Simulation summary

DFT (r2SCAN) predicts that Hf2FeCu (space group Fm-3m, #225) has a site-projected magnetic moment of Hf of -0.28 μB, a site-projected magnetic moment of Fe of 1.53 μB and a site-projected magnetic moment of Cu of -0.07 μB.